Within optB88-vdW//r2SCAN+rVV10, the reaction MoO2Br2 → MoOBr2* + O* on bare (001) face of TiSi2 in the C54 structure (Strukturbericht notation) (1.57 nm² periodic slab model) (remark: not checked against measurements; other bonds change too; the slab has a lower form) is found to have a reaction energy (from the separated reactants to the adsorbed products) of -5.36 eV.

an N vacancy in the near-interface region of Si3N4 on polar-face Al0.25Ga0.75N (interface 2, Al0.25Ga0.75N (000-1) (N face)/amorphous Si3N4, d = 1.4 Å into the Si3N4, site bonded to 3 Si atoms, Fermi level at the VBM of Al0.25Ga0.75N, against N2 molecules) was studied in r²SCAN (remark: one site in one model; not checked against measurements), where its formation energy (charge +1) equals 0.57 eV and its formation energy (charge 0) equals 3.41 eV.